Simulation summary

[r2SCAN+rVV10] ZnLi2Se2 (Pmm2): calculated bandgap = 2.25 eV
[RPBE] AlLa3C (Pm-3m), compare: mixture: V0 (RPBE) = 28.95 A^3/atom, ΔEf (RPBE) = -0.195 eV/atom
[HSEsol] In24Ag7GeBAs16Se15 (Cm): total magnetic moment per atom = 0.00 μB per atom
[r²SCAN] AgPd12Ca3 (Im-3m): shear modulus μ = 36 GPa, elastic modulus = 98 GPa
[r²SCAN] TaRuO5 (Cc): shear modulus μ = 85 GPa, elastic modulus = 215 GPa
[r2SCANh] tristrontium tungstate (P21/c): calculated bandgap = 4.37 eV
[HSE] Th5LaCs2O11N (P-3m1): calculated bandgap = 2.95 eV
[r²SCAN] Ge7Si25 (P1): average volume per atom = 20.7 A^3/atom
[GGA-PBEsol] La3CTe (Pnma): density ρ = 7.05 g cm⁻³, ΔE vs. competing phases = 8 meV atom⁻¹, total density of states (TDOS) at EF = 1.03 per eV per atom
[r²SCAN] Pd16B3(010) (C2/c): workfunction = 5.02 eV
[HSE] OsIrSbTeSeS (P21): calculated bandgap = 0.97 eV
[r²SCAN] Mn9Fe11Ge12 (C2/m): density ρ = 7.45 g cm⁻³, ΔE vs. competing phases = 64 meV atom⁻¹, E_coh = 4.04 eV/atom, total density of states (TDOS) at EF = 0.44 per eV per atom
[r²SCAN] Y8AlSi2O16(AsO4) (P1): formation enthalpy = -3.46 eV/atom
[r²SCAN] Eu2Si (Pnma), N interstitial: Δμ_tot of the cell upon incorporation of a single N atom = -1 Bohr magnetons
[r2SCAN+rVV10] Ba4Sb2Te(11-1) (Cc) (remark: may be polar): surface energy γ = 0.67 J m-2
[r²SCAN] Hf5Sb3 (I4/mcm): formation enthalpy = -0.56 eV/atom